Relaxed structures from a DFT study of interstitial B at the coincidence interface of NiAl(110) with N-terminated wurtzite AlN(000-1)

They can include metastable forms and reference structures, such as a clean host or a free molecule. Learned potentials proposed many of the starting structures, and made any amorphous part.

A slab (Al98BN44Ni54, net moment 6.8 μB), relaxed in r2SCAN with the first 38 atoms held:
197
Lattice="0 8.0993 0 -11.4542 0 0 0 0 35.66" pbc="T T F"
N -9.78 0.406 13.835
N -4.585 1.871 13.835
N -7.696 2.583 13.781
N -10.831 3.317 13.76
N -2.509 4.079 13.802
N -5.62 4.825 13.829
N -8.712 5.543 13.826
N -0.382 6.274 13.809
N -3.549 7.023 13.772
N -6.683 7.758 13.758
N -1.451 1.138 13.863
Al -2.155 5.847 14.304
Al -3.206 0.655 14.429
Al -6.334 1.389 14.372
Al -9.443 2.183 14.405
Al -10.458 5.036 14.375
Al -5.301 6.611 14.374
Al -1.115 2.923 14.454
Al -4.247 3.633 14.496
Al -7.349 4.309 14.469
Al -8.4 7.311 14.474
Al -0.059 8.02 14.504
Ni -9.267 3.592 16.743
Ni -6.362 7.704 16.664
Ni -3.523 7.71 16.779
Al -7.821 1.606 16.923
Al -4.938 1.633 16.898
Al -2.098 1.623 16.938
Ni -6.432 3.643 16.889
Ni -0.684 3.629 16.87
Ni -3.584 3.658 16.941
Ni -9.199 7.661 16.92
Al -10.706 1.596 16.952
Al -10.674 5.668 17.004
Al -7.819 5.661 16.959
Al -4.978 5.652 16.973
Al -2.094 5.662 17.019
Ni -0.631 7.693 16.954
N -6.326 1.444 6.545
N -4.243 3.665 6.542
N -10.492 5.133 6.516
N -0.078 8.073 6.5
N -3.202 0.723 6.623
N -9.449 2.194 6.63
N -1.124 2.918 6.631
N -7.367 4.393 6.619
N -2.156 5.873 6.639
N -5.283 6.605 6.553
N -8.406 7.347 6.626
Al -9.85 0.407 6.948
Al -1.403 1.104 6.947
Al -4.622 1.936 6.921
Al -5.57 4.859 6.92
Al -0.35 6.331 6.904
Al -6.606 7.797 6.928
Al -7.655 2.587 6.961
Al -10.819 3.433 6.966
Al -2.547 4.088 6.974
Al -8.801 5.559 6.952
Al -3.588 7.039 6.976
N -9.772 0.4 8.892
N -1.465 1.147 8.892
N -4.56 1.859 8.894
N -7.714 2.622 8.901
N -10.828 3.327 8.91
N -2.482 4.087 8.912
N -5.63 4.804 8.893
N -8.729 5.556 8.896
N -0.418 6.29 8.902
N -3.518 7.028 8.92
N -6.675 7.759 8.904
Al -3.197 0.696 9.441
Al -6.317 1.422 9.38
Al -9.447 2.153 9.433
Al -1.122 2.892 9.439
Al -4.247 3.627 9.395
Al -7.362 4.376 9.434
Al -10.489 5.109 9.389
Al -2.142 5.844 9.442
Al -5.292 6.57 9.381
Al -8.406 7.315 9.43
Al -0.08 8.052 9.394
N -6.322 1.446 11.326
N -9.449 2.172 11.346
N -4.25 3.654 11.337
N -10.48 5.123 11.338
N -5.29 6.594 11.326
N -8.425 7.332 11.349
N -0.082 8.081 11.344
N -3.198 0.718 11.365
N -1.13 2.911 11.353
N -7.366 4.388 11.355
N -2.156 5.861 11.37
Al -6.671 7.783 11.837
Al -9.792 0.419 11.903
Al -1.453 1.158 11.92
Al -4.584 1.901 11.886
Al -7.701 2.623 11.862
Al -10.831 3.36 11.855
Al -2.51 4.093 11.883
Al -5.62 4.839 11.889
Al -8.735 5.574 11.894
Al -0.396 6.315 11.871
Al -3.549 7.052 11.851
Ni -6.386 1.63 18.95
Al -10.667 3.627 18.895
Al -7.84 3.627 18.894
Al -4.982 3.64 18.934
Al -2.098 3.639 18.925
Al -10.667 7.684 18.935
Al -7.782 7.688 18.888
Al -4.978 7.699 18.857
Al -2.127 7.695 18.909
Ni -9.235 1.586 18.954
Ni -3.555 1.632 18.979
Ni -0.672 1.606 18.978
Ni -6.399 5.648 19.002
Ni -9.218 5.663 18.995
Ni -3.565 5.67 18.974
Ni -0.653 5.664 18.975
Ni -9.243 3.636 20.948
Ni -0.656 3.637 20.94
Ni -6.388 7.691 20.938
Ni -3.554 7.692 20.936
Ni -0.669 7.688 20.943
Al -10.675 1.613 20.958
Al -7.816 1.611 20.965
Al -4.974 1.614 20.978
Al -2.106 1.614 20.967
Ni -6.406 3.639 20.974
Ni -3.538 3.64 20.967
Al -10.677 5.659 20.972
Al -7.815 5.662 20.994
Al -4.968 5.667 20.994
Al -2.105 5.665 20.969
Ni -9.228 7.687 20.954
Ni -9.249 1.593 22.966
Ni -6.411 1.627 22.994
Ni -3.531 1.618 22.984
Ni -0.653 1.611 22.956
Al -10.674 3.637 23.001
Al -7.865 3.63 23.026
Al -4.969 3.637 22.986
Al -2.068 3.641 22.987
Ni -6.409 5.638 23.018
Ni -9.249 5.665 22.983
Ni -3.524 5.656 23
Ni -0.66 5.674 22.966
Al -10.675 7.687 22.968
Al -7.811 7.687 23.01
Al -4.975 7.685 23
Al -2.105 7.686 22.978
Al -10.68 1.595 24.966
Al -7.845 1.625 25.026
Al -4.97 1.603 25.005
Al -2.085 1.61 24.959
Ni -6.412 3.635 25.012
Ni -3.523 3.642 24.974
Al -10.672 5.695 24.964
Al -7.834 5.655 25.022
Al -4.975 5.67 25.016
Al -2.063 5.655 25.003
Ni -3.536 7.675 25.036
Ni -0.637 7.69 24.999
Ni -0.562 3.635 25.121
Ni -9.249 7.695 25.061
Ni -6.409 7.692 25.084
Ni -9.373 3.655 25.232
Ni -0.645 1.644 26.943
B -10.935 3.468 26.875
Ni -6.365 1.611 27.015
Ni -3.485 1.572 26.957
Ni -9.365 1.7 26.981
Al -4.924 3.639 26.972
Al -2.131 3.641 26.961
Ni -0.48 5.521 26.993
Ni -9.242 5.705 26.984
Ni -6.443 5.671 27.044
Ni -3.538 5.684 26.987
Al -2.041 7.641 26.97
Al -7.754 3.544 27.085
Al -10.645 7.695 27.103
Al -5.015 7.682 27.134
Al -7.855 7.753 27.134
Ni -9.733 3.714 28.435
Ni -0.664 3.627 28.749
Ni -3.458 3.645 28.908
Ni -6.15 3.677 28.923
Ni -3.415 7.679 28.89
Ni -0.73 7.7 28.919
Al -10.755 1.578 29.031
Al -4.862 1.607 29.027
Al -7.913 5.326 28.997
Al -2.076 1.631 29.11
Al -2.052 5.644 29.097
Al -4.893 5.686 29.09
Al -10.718 5.783 29.145

A slab (Al98N44Ni54, net moment 6.8 μB), relaxed in r2SCAN with the first 38 atoms held:
196
Lattice="0 8.0993 0 -11.4542 0 0 0 0 35.66" pbc="T T F"
N -9.78 0.406 13.835
N -4.585 1.871 13.835
N -7.696 2.583 13.781
N -10.831 3.317 13.76
N -2.509 4.079 13.802
N -5.62 4.825 13.829
N -8.712 5.543 13.826
N -0.382 6.274 13.809
N -3.549 7.023 13.772
N -6.683 7.758 13.758
N -1.451 1.138 13.863
Al -2.155 5.847 14.304
Al -3.206 0.655 14.429
Al -6.334 1.389 14.372
Al -9.443 2.183 14.405
Al -10.458 5.036 14.375
Al -5.301 6.611 14.374
Al -1.115 2.923 14.454
Al -4.247 3.633 14.496
Al -7.349 4.309 14.469
Al -8.4 7.311 14.474
Al -0.059 8.02 14.504
Ni -9.267 3.592 16.743
Ni -6.362 7.704 16.664
Ni -3.523 7.71 16.779
Al -7.821 1.606 16.923
Al -4.938 1.633 16.898
Al -2.098 1.623 16.938
Ni -6.432 3.643 16.889
Ni -0.684 3.629 16.87
Ni -3.584 3.658 16.941
Ni -9.199 7.661 16.92
Al -10.706 1.596 16.952
Al -10.674 5.668 17.004
Al -7.819 5.661 16.959
Al -4.978 5.652 16.973
Al -2.094 5.662 17.019
Ni -0.631 7.693 16.954
N -6.326 1.443 6.548
N -4.243 3.664 6.542
N -10.492 5.133 6.515
N -0.079 8.072 6.499
N -3.203 0.722 6.624
N -9.45 2.193 6.63
N -1.124 2.917 6.631
N -7.367 4.393 6.619
N -2.157 5.872 6.64
N -5.283 6.605 6.553
N -8.406 7.347 6.626
Al -9.85 0.406 6.948
Al -1.403 1.104 6.946
Al -4.622 1.936 6.922
Al -5.57 4.858 6.92
Al -0.351 6.331 6.904
Al -6.606 7.796 6.93
Al -7.656 2.588 6.963
Al -10.819 3.433 6.966
Al -2.548 4.087 6.973
Al -8.801 5.558 6.952
Al -3.589 7.039 6.977
N -9.772 0.4 8.892
N -1.465 1.147 8.891
N -4.561 1.858 8.895
N -7.713 2.622 8.902
N -10.828 3.327 8.91
N -2.481 4.087 8.911
N -5.63 4.804 8.893
N -8.729 5.556 8.895
N -0.418 6.29 8.902
N -3.518 7.028 8.921
N -6.675 7.758 8.904
Al -3.197 0.696 9.441
Al -6.317 1.422 9.381
Al -9.447 2.153 9.433
Al -1.121 2.892 9.439
Al -4.246 3.627 9.393
Al -7.361 4.377 9.435
Al -10.489 5.109 9.389
Al -2.142 5.844 9.441
Al -5.292 6.57 9.382
Al -8.407 7.314 9.431
Al -0.08 8.052 9.394
N -6.322 1.446 11.327
N -9.449 2.172 11.346
N -4.25 3.654 11.336
N -10.48 5.123 11.338
N -5.29 6.594 11.326
N -8.425 7.333 11.349
N -0.082 8.081 11.344
N -3.198 0.718 11.366
N -1.13 2.911 11.353
N -7.366 4.388 11.355
N -2.156 5.861 11.37
Al -6.671 7.782 11.837
Al -9.792 0.42 11.903
Al -1.453 1.159 11.92
Al -4.584 1.901 11.886
Al -7.701 2.623 11.862
Al -10.831 3.359 11.855
Al -2.51 4.093 11.882
Al -5.62 4.838 11.889
Al -8.735 5.574 11.894
Al -0.396 6.315 11.871
Al -3.549 7.051 11.851
Ni -9.24 1.584 18.946
Ni -6.389 1.628 18.948
Al -10.67 3.627 18.892
Al -7.84 3.627 18.89
Al -4.98 3.639 18.932
Al -2.098 3.64 18.925
Al -10.669 7.683 18.941
Al -7.789 7.685 18.893
Al -4.976 7.696 18.853
Al -2.121 7.693 18.911
Ni -3.549 1.631 18.978
Ni -0.672 1.607 18.973
Ni -6.403 5.647 19.004
Ni -9.223 5.66 18.996
Ni -3.56 5.669 18.975
Ni -0.651 5.665 18.977
Ni -9.248 3.631 20.929
Ni -0.658 3.636 20.934
Ni -6.388 7.686 20.926
Ni -3.546 7.688 20.931
Al -10.68 1.611 20.96
Al -7.822 1.607 20.961
Al -4.969 1.611 20.965
Al -2.101 1.612 20.971
Ni -6.405 3.636 20.971
Ni -3.535 3.64 20.969
Al -10.68 5.658 20.985
Al -7.826 5.661 21
Al -4.965 5.664 20.987
Al -2.097 5.664 20.98
Ni -9.239 7.685 20.976
Ni -0.668 7.688 20.96
Ni -9.254 1.594 22.976
Ni -6.393 1.617 22.971
Ni -3.541 1.616 22.976
Ni -0.655 1.6 22.976
Al -10.679 3.634 22.98
Al -7.843 3.631 22.989
Al -4.972 3.635 22.993
Al -2.075 3.638 22.985
Ni -6.396 5.643 23.005
Ni -3.532 5.65 22.997
Ni -9.265 5.67 23.029
Ni -0.65 5.669 23.011
Al -10.682 7.683 22.992
Al -7.809 7.684 23
Al -4.972 7.684 22.987
Al -2.109 7.682 22.986
Al -10.679 1.64 25.008
Al -7.815 1.605 24.989
Al -4.985 1.621 25.012
Al -2.111 1.609 24.951
Ni -9.237 3.633 25.023
Ni -6.437 3.645 25.034
Ni -3.533 3.645 24.987
Ni -0.629 3.634 25.029
Al -7.82 5.671 25.017
Al -4.977 5.67 25.019
Al -2.094 5.675 24.999
Ni -9.261 7.684 25.034
Ni -3.569 7.692 25.028
Ni -0.629 7.686 25.016
Al -10.677 5.624 25.076
Ni -6.394 7.693 25.058
Ni -9.27 1.585 26.932
Ni -0.711 1.634 26.917
Ni -3.509 1.612 26.969
Ni -6.427 1.667 27.029
Al -4.937 3.66 26.974
Al -2.095 3.666 26.963
Ni -9.183 5.713 27.021
Ni -6.44 5.668 27.039
Ni -3.539 5.712 27.007
Ni -0.679 5.693 27.03
Al -2.088 7.705 26.978
Ni -10.608 3.661 27.109
Al -10.638 7.695 27.112
Al -7.828 7.74 27.11
Al -5.035 7.716 27.13
Al -7.941 3.565 27.151
Al -10.779 1.823 28.825
Ni -6.197 3.731 28.889
Ni -3.487 3.684 28.913
Ni -0.832 3.694 28.883
Ni -3.461 7.732 28.91
Ni -0.74 7.739 28.895
Al -4.912 1.662 29.024
Al -10.661 5.52 28.967
Al -7.893 5.43 29.061
Al -4.91 5.717 29.1
Al -2.112 1.649 29.153
Al -2.1 5.723 29.172

A slab (Al98N44Ni54, net moment 6.8 μB), relaxed in r2SCAN with the first 38 atoms held:
196
Lattice="0 8.0993 0 -11.4542 0 0 0 0 35.66" pbc="T T F"
N -9.78 0.406 13.835
N -4.585 1.871 13.835
N -7.696 2.583 13.781
N -10.831 3.317 13.76
N -2.509 4.079 13.802
N -5.62 4.825 13.829
N -8.712 5.543 13.826
N -0.382 6.274 13.809
N -3.549 7.023 13.772
N -6.683 7.758 13.758
N -1.451 1.138 13.863
Al -2.155 5.847 14.304
Al -3.206 0.655 14.429
Al -6.334 1.389 14.372
Al -9.443 2.183 14.405
Al -10.458 5.036 14.375
Al -5.301 6.611 14.374
Al -1.115 2.923 14.454
Al -4.247 3.633 14.496
Al -7.349 4.309 14.469
Al -8.4 7.311 14.474
Al -0.059 8.02 14.504
Ni -9.267 3.592 16.743
Ni -6.362 7.704 16.664
Ni -3.523 7.71 16.779
Al -7.821 1.606 16.923
Al -4.938 1.633 16.898
Al -2.098 1.623 16.938
Ni -6.432 3.643 16.889
Ni -0.684 3.629 16.87
Ni -3.584 3.658 16.941
Ni -9.199 7.661 16.92
Al -10.706 1.596 16.952
Al -10.674 5.668 17.004
Al -7.819 5.661 16.959
Al -4.978 5.652 16.973
Al -2.094 5.662 17.019
Ni -0.631 7.693 16.954
N -6.324 1.449 6.513
N -1.119 2.918 6.547
N -5.28 6.609 6.521
N -0.08 8.075 6.536
N -3.198 0.72 6.629
N -9.452 2.198 6.625
N -4.24 3.666 6.623
N -7.37 4.391 6.621
N -10.493 5.139 6.552
N -2.16 5.868 6.636
N -8.403 7.345 6.625
Al -1.399 1.17 6.925
Al -10.871 3.411 6.931
Al -0.364 6.332 6.932
Al -6.598 7.804 6.901
Al -9.839 0.411 6.96
Al -4.639 1.88 6.95
Al -7.651 2.58 6.95
Al -2.448 4.061 6.967
Al -5.609 4.906 6.955
Al -8.794 5.56 6.967
Al -3.592 7.034 6.967
N -9.773 0.398 8.897
N -1.464 1.131 8.896
N -4.556 1.874 8.896
N -7.714 2.621 8.896
N -10.814 3.331 8.907
N -2.508 4.096 8.907
N -5.62 4.796 8.895
N -8.724 5.557 8.902
N -0.419 6.284 8.911
N -3.522 7.032 8.916
N -6.673 7.759 8.896
Al -3.188 0.695 9.441
Al -6.322 1.422 9.374
Al -9.449 2.158 9.431
Al -1.119 2.89 9.39
Al -4.244 3.63 9.44
Al -7.363 4.369 9.437
Al -10.485 5.101 9.394
Al -2.152 5.847 9.442
Al -5.291 6.576 9.379
Al -8.402 7.317 9.431
Al -0.084 8.052 9.402
N -6.32 1.446 11.322
N -9.447 2.171 11.347
N -1.131 2.914 11.332
N -10.478 5.124 11.341
N -5.291 6.592 11.324
N -8.423 7.333 11.349
N -0.081 8.08 11.349
N -3.202 0.718 11.366
N -4.252 3.653 11.356
N -7.364 4.387 11.355
N -2.157 5.861 11.37
Al -10.834 3.358 11.847
Al -6.671 7.783 11.836
Al -9.791 0.42 11.904
Al -1.452 1.163 11.911
Al -4.585 1.898 11.894
Al -7.701 2.622 11.862
Al -2.504 4.092 11.883
Al -5.622 4.84 11.897
Al -8.735 5.574 11.895
Al -0.396 6.315 11.872
Al -3.549 7.052 11.852
Ni -9.24 1.586 18.946
Ni -6.389 1.629 18.948
Al -10.67 3.628 18.893
Al -7.84 3.628 18.891
Al -4.98 3.64 18.932
Al -2.098 3.641 18.926
Al -10.669 7.684 18.941
Al -7.79 7.687 18.893
Al -4.976 7.698 18.853
Al -2.121 7.695 18.911
Ni -3.549 1.633 18.978
Ni -0.672 1.609 18.973
Ni -6.403 5.649 19.004
Ni -9.223 5.662 18.997
Ni -3.56 5.671 18.975
Ni -0.651 5.666 18.977
Ni -9.248 3.633 20.929
Ni -0.658 3.637 20.934
Ni -6.388 7.688 20.926
Ni -3.546 7.69 20.931
Al -10.68 1.612 20.96
Al -7.822 1.609 20.961
Al -4.969 1.613 20.965
Al -2.101 1.614 20.971
Ni -6.405 3.638 20.971
Ni -3.535 3.642 20.97
Al -10.68 5.66 20.985
Al -7.826 5.663 21
Al -4.965 5.666 20.987
Al -2.097 5.665 20.98
Ni -9.239 7.687 20.975
Ni -0.668 7.69 20.959
Ni -9.254 1.596 22.976
Ni -6.393 1.619 22.971
Ni -3.541 1.618 22.976
Ni -0.655 1.602 22.976
Al -10.679 3.636 22.981
Al -7.843 3.633 22.989
Al -4.972 3.637 22.993
Al -2.075 3.64 22.985
Ni -6.396 5.645 23.006
Ni -9.265 5.672 23.029
Ni -3.532 5.652 22.997
Ni -0.65 5.671 23.011
Al -10.682 7.685 22.992
Al -7.809 7.686 23
Al -4.972 7.686 22.987
Al -2.109 7.684 22.986
Al -10.679 1.642 25.008
Al -7.815 1.607 24.989
Al -4.985 1.622 25.012
Al -2.111 1.611 24.951
Ni -9.237 3.635 25.023
Ni -6.437 3.647 25.034
Ni -3.533 3.646 24.987
Ni -0.629 3.636 25.029
Al -7.821 5.673 25.018
Al -4.976 5.672 25.018
Al -2.094 5.677 24.999
Ni -9.261 7.686 25.034
Ni -3.569 7.693 25.028
Ni -0.629 7.687 25.016
Al -10.677 5.626 25.076
Ni -6.394 7.695 25.058
Ni -9.27 1.586 26.932
Ni -0.711 1.636 26.917
Ni -3.509 1.614 26.969
Ni -6.427 1.668 27.029
Al -4.937 3.662 26.974
Al -2.095 3.667 26.963
Ni -9.183 5.715 27.022
Ni -6.44 5.67 27.038
Ni -3.54 5.714 27.007
Ni -0.679 5.694 27.029
Al -2.088 7.706 26.977
Ni -10.608 3.663 27.11
Al -10.638 7.696 27.112
Al -7.828 7.742 27.11
Al -5.035 7.718 27.13
Al -7.941 3.566 27.151
Al -10.779 1.824 28.825
Ni -6.197 3.733 28.888
Ni -3.488 3.685 28.912
Ni -0.831 3.694 28.883
Ni -3.461 7.733 28.909
Ni -0.74 7.74 28.895
Al -4.913 1.663 29.024
Al -10.663 5.523 28.967
Al -7.891 5.432 29.06
Al -4.91 5.719 29.1
Al -2.112 1.65 29.152
Al -2.1 5.723 29.172
